Simulation summary

Within hybrid DFT (HSE06), Cs₂As₃ (Fmmm) is found to have a calculated electronic band gap of 0.91 eV.
Within hybrid DFT (HSE06), CsLiCl₂ (P-4m2) is found to have a calculated electronic band gap of 6.81 eV.
Experimentally, YCu3Se3 (trigonal, P-3) has a band gap of 0.88 eV (thermal gap from conductivity). YCu3Se3 (R-3) was studied in hybrid DFT (HSE06), where its calculated electronic band gap equals 2.06 eV.
Within r2SCAN+U, Li₂Ni₃RhO₆ (C2/m) is found to have a calculated electronic band gap of 0.31 eV.
ThNiSi (P6₃/mmc) (no spin) was studied in DFT (r2SCAN), where its calculated electronic band gap equals 0.00 eV.
Li5BiS4 (R-3m) was studied in hybrid DFT (HSE06), where its calculated electronic band gap equals 2.15 eV.
Cd5OS4 (I-4m2) was studied in hybrid DFT (HSE06), where its calculated electronic band gap equals 1.74 eV.
Within hybrid DFT (HSE06), BaSrO2 (P-6m2) is found to have a calculated electronic band gap of 4.09 eV.
In the lab, GeSe2 (amorphous) shows an optical gap of 2.1 eV (298 K). Within HSEsol, cristobalite-like GeSe2 (I-42d) is found to have a calculated electronic band gap of 2.46 eV.
Within hybrid DFT (HSE06), CsCuWSe₄ (Pma2) is found to have a calculated electronic band gap of 1.78 eV.
HfAs₂O₆F₂ (P-3) was studied in an optimally tuned hybrid with spin-orbit coupling, where its calculated electronic band gap equals 8.30 eV.
Within hybrid DFT (HSE06), Na₂PdH₃ (Immm) (no spin) is found to have a calculated electronic band gap of 0.00 eV.